* Ce-alloyed polar Pca2₁ ZrO2 with Ce on 6.25% of cation sites, (001) film, in-plane biaxial strain +2%, a single quasi-random Zr30Ce2O64 configuration: r2SCAN+rVV10 average Born effective charge of Ce 5.52 e, average Born effective charge of Zr 5.40 e, average Born effective charge of O -2.70 e
* tetragonal (P42/nmc) Hf0.5Zr0.5O2 with Ce on 6.25% of the cation sites, clamped to the polar phase's (001) plane at -3% biaxial strain, in its own lowest orientation, one quasi-random Hf15Zr15Ce2O64 cell: r2SCAN+rVV10 average Born effective charge of Ce 5.40 e, average Born effective charge of Hf 5.35 e, average Born effective charge of Zr 5.44 e, average Born effective charge of O -2.70 e
* polar orthorhombic (Pca21) Hf0.5Zr0.5O2 with Ce on 12.5% of the cation sites, (111) film at 0% biaxial strain, one quasi-random Hf14Zr14Ce4O64 cell: r2SCAN+rVV10 average Born effective charge of Ce 5.53 e, average Born effective charge of Hf 5.31 e, average Born effective charge of Zr 5.39 e, average Born effective charge of O -2.69 e
* polar orthorhombic (Pca21) ZrO2 with Ce on 12.5% of the cation sites, with the dopants filling adjacent cation planes in turn, normal to the polar phase's b axis, stress-free, Zr28Ce4O64 cell: r2SCAN+rVV10 average Born effective charge of Ce 5.53 e, average Born effective charge of Zr 5.44 e, average Born effective charge of O -2.73 e